Calculated properties

quartz (SiO<sub>2</sub>) in P3<sub>2</sub>21, no. 154, Ga–As defect pair (Ga<sub>Si</sub>–As<sub>Si</sub>), charge +1, spin 1/2, about C1 symmetry, nucleus: Si with 4 O at 1.60 to 1.63 Å, 3.85 Å from the atom with the most spin by HSE06 (remark: HSE06, which gave the structure, may spread the hole too far; the isotropic part lacks core polarization) -> Fermi-contact hyperfine coupling a for silicon-29 2.78 MHz, anisotropic HF interaction constant b for ²⁹Si (defined by A∥ = a + 2b) -0.42 MHz